Simulation summary

Within DD-RSH-CAM, a Cr-on-Si substitution in sinoite (disilicon dinitride oxide) is found to have a distance between Cr and its nearest neighbor O in the -1 charge state of 1.83 Å, a Cr dopant offset from the lattice site at q = -1 of 0.20 Å, a distance between Cr and its nearest neighbor O in the -2 charge state of 1.90 Å, a Cr dopant offset from the lattice site at q = -2 of 0.31 Å, a distance between Cr and its nearest neighbor O in the -4 charge state of 2.02 Å and a Cr dopant offset from the lattice site at q = -4 of 0.60 Å.